Calculated properties

Crystal, Space group, Case, Functional, Remark, Result
monoclinic hafnium(IV) oxide, "P21/c, No. 14", "Hf self-interstitial, charge +3, spin 1/2, about C1 symmetry, nucleus: Hf with 7 O at 2.06 to 2.19 Å, 3.28 Å from the atom with the most spin", DD-PBE0 on HSE06 geometries, "hardly checked against measurements for such a metal; the orbital term is left out, and may be large; the isotropic part lacks core polarization", isotropic hyperfine coupling constant of ¹⁷⁷Hf 6.31 MHz; ¹⁷⁷Hf anisotropic hyperfine parameter b (A∥ = a + 2b) 0.20 MHz
bare W(110), -, "Mo(CO)6 adsorbed on a full inhibitor layer of bis(dimethylamino)dimethylsilane (bound by SiMe2(NMe2)2 → SiC4H12N* + C2H6N*; 1.3 per nm²), 1.48 nm² cell", transition-state theory on r2SCAN+rVV10, not checked against measurements; it binds more strongly between the inhibitors; with estimated vibrations, log10 of the molecular desorption rate constant in s⁻¹ at 150 °C 12.3
"SiH(NMe2)3 adsorbed on bare cubic TaN(100), distorted", -, "molecular adsorption, coverage 0.65 nm⁻²", r2SCAN+rVV10, "this method missed its lab check; the thin slab distorts; the surface is metastable, as it has a lower form", E_ad (negative values indicate attraction to the surface) -2.48 eV
SiCl2N(C(CH3)(NCH(CH3)2))(CH(CH3)2) adsorbed on Ni-terminated δ-Ni2Si(100) (axes b < a < c), -, -, rev-vdW-DF2, this method missed its lab check, "ΔE_f (references: CH4(g), NH3(g), SiH4(g), HCl(g), H2(g)) 2.23 eV"
an extra Ru atom in borophosphosilicate glass with three B and two P to 14 Si, -, "charge +3, Fermi level at mid-gap, mean over cells' lowest sites", DD-PBE0 on r2SCAN geometries, not checked against measurements; the glass is a bond-switching model, E_sol vs. isolated Ru atom 1.98 eV
monoclinic (P21/c) HfO2 with Ti on 6.25% of the cation sites, -, "clamped to the polar phase's (001) plane at +3% biaxial strain, in its own lowest orientation, one quasi-random Hf30Ti2O64 cell", DFT-r2SCAN, not checked against measurements, shortest cell edge in the pseudocubic setting 5.071 Å; intermediate pseudo-cubic cell parameter 5.161 Å; largest of the three pseudocubic cell lengths 5.399 Å
a 3-atom Ru cluster on bare α-Al2O3(0001), -, lowest flat-lying form, r2SCAN+rVV10, the flat form isn't level, r_min(Ru-Ru) within the cluster 2.25 Å; shortest distance to a surface O atom 2.24 Å; total Bader charge of the cluster -0.06 e; sum of the Hirshfeld spin moments of the cluster atoms 5.9 μ_B; cluster adhesion energy referenced to the unrelaxed gas-phase cluster in its supported shape (positive means bound) 4.14 eV
amorphous SiO2, -, one He atom, transition-state theory on rev-vdW-DF2 on r2SCAN+rVV10 geometries, not checked against measurements; a learned potential made the glass; uncertain by an order of magnitude or more, "log10 of the permeation coefficient in mol/(m·s·Pa) (low-pressure limit, 25 °C, median of 5 cells) -17.2; log10 of the permeation coefficient in mol/(m·s·Pa) (low-pressure limit, 200 °C, median of 5 cells) -15.7; log10 of the permeation coefficient in mol/(m·s·Pa) (low-pressure limit, 400 °C, median of 5 cells) -14.9; log10 of the permeation coefficient in mol/(m·s·Pa) (low-pressure limit, 900 °C, median of 5 cells) -14.1"
bixbyite In2O3, Ia-3, "vacancy of O, charge 0", DFT-r2SCAN, "such values missed their lab check, which had only other elements; this charge is never the stable one in HSE06", "initial-state shift in In 3d core-electron binding energy (ΔCEBE) from its perfect-crystal value, for a single atom 2.1 Å from the defect center 0.40 eV; initial-state shift in In 3d core-electron binding energy (ΔCEBE) from its perfect-crystal value, for a single atom 2.2 Å from the defect center 0.41 eV; initial-state In 3d core-level binding-energy shift relative to the perfect crystal, averaged over 2 atoms 2.3 Å from the defect center 0.34 eV"
an isolated pair of neutral Mg and Sb atoms, -, "lowest electronic state found, head-on collision, by centre-of-mass energy", scalar-relativistic LDA, not checked against measurements, r_min at 1 eV 2.024 Å; r_min at 3 eV 1.871 Å; r_min at 10 eV 1.607 Å; r_min at 30 eV 1.306 Å; r_min at 100 eV 1.007 Å; r_min at 300 eV 0.772 Å
gas-phase reaction Ni(C2Me2)(CO)3 → Ni(CO)3 + butyne, -, "C2Me2: 2-butyne, butyne: 2-butyne", a collision-limit estimate on ωB97M-V//PBE0-D3(BJ), not checked against measurements, "maximum possible log10 k∞ at 200 °C, k∞ in s⁻¹ 11.9; maximum possible log10 k∞ at 300 °C, k∞ in s⁻¹ 12.9"
reaction Co(Me-amd)2* → Co(CH3NC(CH2)NCH3)(Me-amd)* + H* on Si-terminated CoSi2(111), -, "Me-amd: N,N'-dimethylacetamidinate", r2SCAN+rVV10//rev-vdW-DF2, "the same calculation in rev-vdW-DF2 missed its lab check; may be bound too weakly, as this method favours another spin", "reaction barrier measured from the adsorbed reactant 0.56 eV; transition-state level on the energy profile, with the gas-phase reactant as zero -3.65 eV"
zincblende aluminum monophosphide, "F-43m, No. 216", "substitutional B on the P site, 1E20 defects/cc, defect charge -2, free-carrier scattering off", PBEsol (partly with r2SCAN force constants) + T-matrix and Boltzmann transport, the same calculation in r2SCAN missed its lab check on dopants that give free carriers; the defect's scattering is probably a little low, average inverse relaxation time for phonon-defect scattering at 1 THz (force-constant change ΔK only) 0.018 ns⁻¹; average inverse relaxation time for phonon-defect scattering at 1.5 THz (force-constant change ΔK only) 0.13 ns⁻¹; average inverse relaxation time for phonon-defect scattering at 2 THz (force-constant change ΔK only) 0.42 ns⁻¹; average inverse relaxation time for phonon-defect scattering at 3 THz (force-constant change ΔK only) 4.9 ns⁻¹; average inverse relaxation time for phonon-defect scattering at 4 THz (force-constant change ΔK only) 23 ns⁻¹; average inverse relaxation time for phonon-defect scattering at 6 THz (force-constant change ΔK only) 18 ns⁻¹
gas-phase reaction GeCl3(dmp) → GeCl3 + dmp, -, dmp: 3-dimethylaminopropyl, a collision-limit estimate on PBE0-D3(BJ), not checked against measurements, "maximum possible log10 k∞ at 200 °C, k∞ in s⁻¹ -14.1; maximum possible log10 k∞ at 300 °C, k∞ in s⁻¹ -7.9; maximum possible log10 k∞ at 400 °C, k∞ in s⁻¹ -3.6"
4H-carborundum, -, "C vacancy complexed with substitutional P on the Si site, 4H polytype, charge +1, on the C site with 4 Si at 1.88 to 1.90 Å and the Si site with 4 C at 1.89 to 1.90 Å, atom: C with 1 P at 1.86 Å and 3 Si at 1.88 to 1.90 Å, 1.9 Å from the defect", HSE06 ΔSCF on r2SCAN geometries, such values missed their lab check, C 1s BE shift referenced to the same crystallographic site in the pristine host 0.73 eV; C 1s core-level shift with respect to the site-averaged pristine bulk value 0.76 eV
*BHN(C(CH3)(NCH(CH3)2))(CH(CH3)2) → *BN(C(CH3)(NCH(CH3)2))(CH(CH3)2) + *H step on cobalt (0001), -, -, optB88-vdW//rev-vdW-DF2, the same calculation in rev-vdW-DF2 missed its lab check, reaction barrier measured from the adsorbed reactant 0.47 eV
"cleavage of hydrogen from surface-bound CH2CH, with CH2C and H both staying adsorbed, on Mo3Si(110) terminated by silicon", -, -, harmonic transition-state theory on rev-vdW-DF2, this method missed its lab check on barriers, "log10 k_fwd (s⁻¹) at 200 °C 7.7; log10 k_fwd (s⁻¹) at 300 °C 8.6; log10 k_fwd (s⁻¹) at 400 °C 9.3; log10(k_rev/s⁻¹) at 300 °C, per site at unit coverages 10.4"
amorphous indium zinc oxide with an atomic In:Zn ratio of 1:1, -, "Zn atom (bonded to 4 O; 2.25 Å from the defect) at an O vacancy holding one H (charge -1; as H on metal; the missing O was bonded to 4 In; nearest metals In at 1.9 Å, In at 2.1 Å, In at 2.3 Å, In at 2.6 Å and Zn at 3.1 Å)", HSE06 on r2SCAN geometries, "such values missed their lab check; a learned potential made the glass; it may ionize in a larger cell; metals trap two of the electrons, and in HSE06 such forms are almost never as stable as charge +1", QCC C_Q for Zn-67 16.1 MHz
adsorbed SiCl3F on Si-terminated Mo5Si3(110), -, -, detailed balance with unit sticking on rev-vdW-DF2, this method missed its lab check on binding energies, log10 k_des(200 °C) in s⁻¹ 12.6; log10 k_des(300 °C) in s⁻¹ 13.1; log10 k_des(400 °C) in s⁻¹ 13.4
amorphous InGaZnO4 (cooled at 270 K/ps), -, "O atom (bonded to 1 Ga and 3 Zn at 1.84 to 2.17 Å), defect-free, quenched sample 7", HSE06 on r2SCAN geometries, such values missed their lab check; a learned potential made the glass, ¹⁷O QCC (C_Q) -3.80 MHz
organosilicate glass (SiCOH) with 25% of its bridges as Si-CH2-Si (Si32C16O48H32 model), -, "reaction Si-C + HCl → Si-Cl + H-C of one molecule with one Si-C bond, a single 1.9 Å bond, picked for its low product energy, between the attacked Si (bound to 1 O, 3 C) and the leaving C (bound to 2 H, 2 Si, angles to the bond 108°, 109°, 117°)", transition-state theory on r2SCAN+rVV10, not checked against measurements; the glass is a bond-switching model; no tunnelling or back reaction, "log10 of the pre-exponential factor in s⁻¹ at 25 °C, including the zero-point contribution 14.1; log10 of the first-order rate constant in s⁻¹ at 400 °C for a molecule adjacent to the bond -3.6; base-10 logarithm of the per-bond reaction rate in s⁻¹ under equilibrium with the gas phase (p = 1 bar, T = 400 °C) -9.6; log10 of the pre-exponential factor in s⁻¹ at 400 °C, including the zero-point contribution 13.5; log10 of the first-order rate constant in s⁻¹ at 900 °C for a molecule adjacent to the bond 3.5; base-10 logarithm of the per-bond reaction rate in s⁻¹ under equilibrium with the gas phase (p = 1 bar, T = 900 °C) -2.9"
"aqueous conversion of [Si(C3H2O4)(C3H3O4)(OH)(H2O)2] (octahedral, singlet, ligand bound by 3 carboxyl O, protonated at carboxyl O) to [Si(C3H2O4)2(H2O)2] (octahedral, singlet, ligand bound by 4 carboxyl O)", -, "balanced by liquid water; ligand, in any protonation state: malonate", PBE0-D3(BJ)/SMD//B3LYP-D4 with no outer waters, not checked against measurements, standard Gibbs energy difference (products − reactants) at 25 °C -5.7 kJ mol⁻¹
a-TiO2 slab with 4.1 surface OH per nm², -, "reaction [C2H3O2]* + Ru(tmm)(CO)3 → [C2H3O2]Ru(tmm)(CO)2* + CO (Ru(tmm)(CO)3 = tricarbonyl(trimethylenemethane)ruthenium) at a full inhibitor layer of acetic acid (bound by AcOH + OH* → C2H3O2* + H2O; 4.1 per nm²), less one molecule per cell,, A = 1.46 nm², P = 10 Pa", transition-state theory on optB88-vdW//r2SCAN+rVV10, not checked against measurements; an unconfirmed saddle; one patch of a glass that a learned potential made; with estimated vibrations, "log10 of net reaction events per site per second at 150 °C, disregarding competing reactions -13.5; log10 of net reaction events per site per second at 250 °C, disregarding competing reactions -11.2; log10 of net reaction events per site per second at 350 °C, disregarding competing reactions -9.6"
sellaite (magnesium difluoride), -, substitutional Al on the Mg site, DFT-r2SCAN, -, "Q_Bader(Al), q = +1 2.65 e"